DFT results

formula  space group  functional  tuned share of exact exchange at short range [%]  spread of the Wannier function that it's tuned on [Å²]
ordered LiBr0.75Cl0.25  I-42m  an optimally tuned hybrid (PBE-based)  53.3  1.68
Cs3LuCl6  I4/m  an optimally tuned hybrid (PBE-based)  47.1  1.60
Cu2BH3S4  P1  an optimally tuned hybrid (PBE-based)  26.7  0.61
delafossite CuGaO2  R-3m  an optimally tuned hybrid (PBE-based)  26.1  0.96
Rb2Ge2O3  I2_13  an optimally tuned hybrid (PBE-based)  39.9  3.16
Cs2PbHgF6  R-3  an optimally tuned hybrid (PBE-based)  36.8  0.96
BaCd(CO3)2  R-3c  an optimally tuned hybrid (PBE-based)  33.9  2.00
cubic perovskite RbMgF3  Pm-3m  an optimally tuned hybrid (PBE-based)  45.1  0.85
Cs2AuTaS4  C2  an optimally tuned hybrid (PBE-based)  26.3  2.61
Cs2RbBr3  P4/mmm  an optimally tuned hybrid (PBE-based)  50.3  2.05
Pb2CrO5  C2/m  an optimally tuned hybrid (PBE-based)  18.6  3.25
Tl2PdI4Cl2  Pc  an optimally tuned hybrid (PBE-based)  30.6  2.66